DFT (PBEsol) run on Cl at the coincidence interface of Ir(111) with Ta-terminated WC-type TaN(0001), one solute atom per 1.02 nm², matched at 16:13 surface cells, rotated by 13.9°, TaN strained by 2.7% and 2.7% (remark: the same calculation in r2SCAN missed its lab check; an idealized interface, with no sites tried inside the TaN; the conductor would break within itself first) finished: ΔW_sep per solute atom (Rice-Wang), solute on the Ir fracture surface, negative for embrittlement = -4.71 eV
scalar-relativistic CCSD(T) run on an isolated pair of neutral Ca and Rh atoms, lowest electronic state found, relative to the separate atoms (remark: not checked against measurements; less sure, as one determinant describes the pair poorly) finished: pair potential V(r) at r = 1.8 Å = -0.265 eV, pair potential V(r) at r = 2 Å = -1.031 eV
r²SCAN+rVV10 run on Si(100)-(2×1), with one Cl on each dimer atom, etch step (*O)(*Si)(*SiCl)SiCl + HCl(g) → (*O)(*SiCl)SiCl2 + *SiH (HCl breaking the Si-Si back bond; O inserted in one of its back bonds), 1.18 nm² cell finished: outward dipole moment of the cell at the TS relative to the unreacted surface = 0.10 e Å, Hirshfeld charge on the reacting Cl atom at the transition state = 0.07 e, Hirshfeld charge on the reacting H atom at the transition state = 0.04 e, shift in the cell's outward dipole moment in the adsorbed-product state, referenced to the surface before the step = 0.03 e Å
rev-vdW-DF2 run on reaction of adsorbed cyclo[CH(O)CH₂CHCHCHCH] with adsorbed O to adsorbed cyclo[CCH₂CH(O)CHCHCH] and OH on Mo(110) (remark: not checked against measurements) finished: reaction energy with each species adsorbed separately = 0.73 eV
HSE06 on r²SCAN geometries run on amorphous 1:2:1 indium-gallium-zinc oxide, In atom (neighbours O at 2.08, 2.15, 2.19, 2.23, 2.30 and 2.32 Å; nearest metal Ga at 3.17 Å; 4.19 Å from the defect) at an O vacancy (charge +1; the missing O was bonded to 1 In and 2 Zn; nearest metals Zn at 1.8 Å, In at 1.8 Å, Zn at 1.9 Å, Ga at 3.5 Å and Ga at 3.7 Å) (remark: not checked against measurements; a learned potential made the glass; this method's Ga and In couplings were 30 to 70% too small in two measured radicals; the isotropic part lacks core polarization; this form is never the stable one in HSE06) finished: Fermi contact term for ¹¹⁵In = 138 MHz, principal hyperfine parameter A_ii of ¹¹⁵In (smallest in magnitude) = 134 MHz, intermediate-magnitude principal value of the ¹¹⁵In hyperfine tensor = 134 MHz, largest-magnitude eigenvalue of the In-115 hyperfine matrix = 146 MHz
DFT-LDA run on monoclinic P21/c HfO₂ with 3.12% cation-site Ba doping and 1.56% of O sites vacant for charge compensation, on a (111) polar-phase template at -1% epitaxial strain, in its own energetically favored orientation, one Hf₃₁BaO₆₃ quasirandom configuration (remark: not checked against measurements) finished: average clamped static dielectric constant = 21.1, ε_zz(0) at fixed strain, z along the film normal, long axis ≈55° and twofold axis ≈55° from z, z within its acute angle = 19.5, tr(ε_∞)/3 = 4.95, lowest principal static dielectric constant at constant strain = 15.7, median principal value of the static relative permittivity tensor, constant strain = 20.6, highest principal static k value at fixed strain = 27.0
r2SCAN meta-GGA run on Ga₂O₃ (gallia) [C2/m, #12], beta gallium oxide type, a longest, b shortest, beta = 104 deg, stretched along [100] with all other strains free to relax finished: Ga-O bond length (most elongated bond of this type) under a tensile strain of 0% = 2.016 Å, Ga-O bond length (most elongated bond of this type) under a tensile strain of 1% = 2.030 Å, Ga-O bond length (most elongated bond of this type) under a tensile strain of 2.5% = 2.051 Å, Ga-O bond length (most elongated bond of this type) under a tensile strain of 5% = 2.102 Å, Ga-O bond length (most elongated bond of this type) under a tensile strain of 7.5% = 2.171 Å, Ga-O bond length (most elongated bond of this type) under a tensile strain of 8.8% = 2.227 Å
HSE06+rVV10 on r²SCAN+rVV10 geometries run on one Ir atom on free-standing monolayer 1T-PtS2 with one S vacancy in the upper face (remark: the same calculation in r2SCAN+rVV10 missed its lab check) finished: binding energy at the most stable site, relative to the free atom (positive = bound) = 5.41 eV, transition-state energy for penetration relative to the free atom = -2.83 eV, energy at the most stable site relative to an adatom on the pristine sheet = -2.31 eV, saddle-point energy for permeation through the sheet, relative to an adatom on the pristine sheet = 0.27 eV
HSE06 hybrid DFT run on Si₂ON₂ (disilicon dinitride oxide) [Cmc2₁, #36], chlorine replacing nitrogen (Cl_N) finished: minimum Cl–Si interatomic distance in charge state -2 = 2.52 Å, Cl off-site displacement, q = -2 = 2.23 Å
DFT (PBEsol) run on wurtzite Al₀.₇₅Sc₀.₂₅N doped with 8.33% Ga on the cation sites, (0001) thin film under +3% biaxial strain, one quasirandom Al₃₂Sc₁₂Ga₄N₄₈ supercell (remark: the same calculation in r2SCAN+rVV10 missed its lab check) finished: square of the thickness-mode electromechanical coupling factor k_t = 33.3 %
r2SCAN meta-GGA run on ZnO (P63mc) with I on 6.25% of the O sites (2.6×10²¹ cm⁻³), periodic array of neutral dopants, at the undoped r2SCAN lattice, no spin-orbit coupling (remark: not checked against measurements) finished: band velocity renormalization v/v_undoped at the Fermi surface (corrected for Brillouin-zone folding) = 0.97, spectral weight of the unfolded band at the Fermi surface = 71 %, fraction of the band's weight on iodine at the Fermi surface = 1.8 %, site-projected band weight at the Fermi surface (replaced atom, before doping) = 3.7 %
r²SCAN+rVV10//rev-vdW-DF2 run on loss of one H atom from adsorbed CH₂C to the Ru(10-11) surface, leaving CHC* and H* (remark: the same calculation in rev-vdW-DF2 missed its lab check) finished: activation barrier relative to the adsorbed reactant = 0.37 eV
PBE0-D4//rev-vdW-DF2 run on solid Tl(Me)3, molecular crystal, space group P-1 (remark: the same calculation in rev-vdW-DF2 missed its lab check on differences between like compounds; melting and decomposition are ignored; this method overstates metal-organics' vapor pressures, on average over tenfold) finished: log10 of the -75 °C saturation vapor pressure in Pa = -1.2, log10 of the -25 °C saturation vapor pressure in Pa = 2.0, log10 of the 25 °C saturation vapor pressure in Pa = 4.1, temperature for a sublimation pressure of 1 Torr = 251 K
r2SCAN meta-GGA run on low-density non-crystalline InGaZnO₄ (mass density 5.53 g/cm³), Zn atom (bonded to 4 O at 1.92 to 2.03 Å), pristine structure from quench run 4 (remark: such values missed their lab check; a learned potential made the glass; the sign means little, as η is near 1) finished: ⁶⁷Zn NQCC (C_Q) = -12.9 MHz, quadrupolar asymmetry parameter η_Q = 0.92
r2SCAN meta-GGA run on wurtzite Al0.67Sc0.33N with Si on 18.8% of the cation sites and compensating vacancies on 6.25% of the cation sites, stress-free, one quasi-random Al20Sc16Si9N48 cell (remark: not checked against measurements) finished: cell length a = 3.265 Å, c-axis lattice parameter = 4.898 Å
G0W0 from r²SCAN + r²SCAN relaxation energies run on YAl₃N₄ [Cm, #8], hydrogen replacing nitrogen (H_N), ordered alloy, 2a site coordinated by 2 Al and 2 Y at an average distance of 1.99 Å (remark: the host's gap may be too narrow; not converged with the cell's size; not checked against measurements) finished: (2+/+) level relative to the valence band maximum = 2.15 eV, (+/0) level relative to the valence band maximum = 2.55 eV
r²SCAN+rVV10 run on (0001)-cut slab of B4 (wurtzite, P63mc) AlN with 6 cationic layers and vacuum on both sides, before adsorption (remark: not checked against measurements; it may have no barrier to the lower form; only metastable) finished: mean bond length of nitrogen with 3 cation neighbours on the negatively polarised face = 1.82 Å, average Bader charge of N bonded to 3 cations at the negative polar face = -2.05 e
HSE06 hybrid DFT run on 4H-SiC [P63mc], Br on C's site, on the 2b site with 4 Si neighbours at a mean 1.88 Å (remark: this charge state isn't settled) finished: minimum Br–Si interatomic distance in charge state -1 = 2.28 Å, Br off-site displacement, q = -1 = 0.07 Å
RPBE on r²SCAN geometries run on Re (rhenium) [P6₃/mmc, #194], vacancy-mediated migration of nickel, substituting for Re, as a complex with a vacant Re site (remark: the same calculation in r2SCAN missed its lab check on differences between solutes) finished: activation energy for diffusion including vacancy formation, thermal equilibrium vacancies = 4.84 eV, E_a for diffusion at constant c_v = 1.71 eV
DLPNO-CCSD(T)/CBS//B3LYP-D4 plus ωB97M-V/SMD solvation run on solution-phase reaction H₂O + GeH(SiH₃)₃ → GeH(OH)(SiH₃)₂ + SiH₄ (solvent: water), un-ionized molecules at 1 M in pure water, without explicit solvation (remark: checked against only a few measurements) finished: free-energy change ΔG from reactants to products at 25 °C = 15.1 kJ/mol
r2SCAN meta-GGA run on quartz (silicon dioxide) [P3₂21, #154], hafnium–oxygen defect pair (Hf_Si–Oᵢ), charge -2, C1 symmetry, atom: the defect's O, with 1 Si and 1 Hf as neighbours finished: Si-O-Hf angle = 152 deg
r2SCAN meta-GGA run on monoclinic hafnium dioxide, silicon–vacancy defect pair (Si_Hf–V_O), charge -2, on the O site with 3 Hf at 2.04 to 2.14 Å, atom: O with 1 Si at 1.76 Å and 2 Hf at 2.05 to 2.17 Å, 1.8 Å from the defect finished: ground-state Bader charge of O = -1.47 e, change in O Bader charge relative to the perfect crystal = -0.18 e
r²SCAN+rVV10//rev-vdW-DF2 run on Ni₂Si (dinickel silicide) [Pnma, #62], (011)-oriented surface, outer planes as cut: Si2/Si2/Ni2/Ni2 at depths of 0.0/0.9/1.1/1.9 Å, axes: 5.0 × 3.7 × 7.0 Å (remark: not checked against measurements) finished: workfunction = 5.0 eV [measured: Ni2Si (Pnma): work function = 4.9 eV]
RPBE run on Mg located at the Σ5 (001) twist grain boundary of fcc Rh, one solute per 0.72 nm² of boundary area (remark: only its sign in r2SCAN was checked against measurements) finished: solute-induced change in the work of separation per solute atom in the Rice-Wang model, lowest-energy site on either fracture surface (negative = embrittling) = -0.22 eV
r²SCAN + a Boltzmann size-effect model run on C11b tungsten silicide, (100)-oriented single crystal, current direction [010], completely diffuse boundary scattering at the surfaces (remark: not checked against measurements; its bulk resistivity comes from a calculation that missed its lab check) finished: resistivity of a 5 nm wide square wire at 295 K = 91.4 uOhm cm, resistivity of a 10 nm wide square wire at 295 K = 54.0 uOhm cm, resistivity of a 20 nm wide square wire at 295 K = 34.1 uOhm cm
r²SCAN-D4/SMD//B3LYP-D4 run on the aqueous cleavage of the In-O bond of [In(OH)3-OSi(OH)3]⁻ (a cluster model of a silicate of In) by water, 3 further explicit waters, in pure water, hydrolysis (remark: this method missed its lab check; includes the metal's uptake of water; the metal may hold too few waters; forms with a further bridge, which can be much lower, were left out) finished: Gibbs free energy of association of the separated reactants into the reactant complex at 25 °C = -14.6 kJ/mol, activation free energy ΔG‡ for breaking the In-O bond at 25 °C (referenced to infinitely separated reactants) = 9.3 kJ/mol, ΔG(separated reactants → product complex) at 25 °C = -2.2 kJ/mol
LAK ΔSCF on r²SCAN geometries run on amorphous HfO₂ layer between (001)-oriented TiN electrodes with an additional 5.2 oxygen atoms per square nanometre, O atom (bonded to 3 Hf at 2.01 to 2.29 Å; 4.2 Å into the amorphous HfO2 from the electrode's outer plane) in a stack (remark: atoms' shifts narrowly missed their lab check; one small model of the interface; the stack has a lower, rebuilt form; the oxide's binding energies are probably too high) finished: binding energy of the oxygen 1s core level from the Fermi energy, calibrated using one experimental line = 530.35 eV
r2SCAN meta-GGA run on amorphous 5:1:3 indium-gallium-zinc oxide, Zn atom (bonded to 4 O at 1.91 to 2.10 Å), pristine structure from quench run 2 (remark: such values missed their lab check; a learned potential made the glass; the sign means little, as η is near 1) finished: ⁶⁷Zn NQCC (C_Q) = -19.7 MHz, quadrupolar asymmetry parameter η_Q = 0.97
RPBE on r²SCAN+rVV10 geometries run on one V atom on defect-free freestanding single-layer 1H-WS₂ (remark: the same calculation in r2SCAN+rVV10 missed its lab check; a lower state that displaces an atom of the sheet isn't counted) finished: binding energy at the most stable site, relative to the free atom (positive = bound) = 1.55 eV
ωB97M-V//ωB97X-D3(BJ) run on the gas-phase ion-pair formation e⁻ + GaH2(OH) → GaH2⁺ + OH⁻ + e⁻ (remark: not checked against measurements) finished: thermochemical threshold at 0 K = 9.81 eV
rev-vdW-DF2 run on TaNI₂* dissociation into TaI₂* and N* on the N-terminated ε-TaN(10-11) surface (remark: this method puts whole depositions too far uphill) finished: reaction energy with each species adsorbed separately = 0.96 eV
DD-PBE0 run on V_O filled by two H in amorphous In-Ga-Zn-O, In:Ga:Zn = 2:1:2, per-site values, averaged (remark: a learned potential made the glass; not checked against measurements) finished: min. hopping barrier (single hop), H moving among metals, charge state 0 = 0.56 eV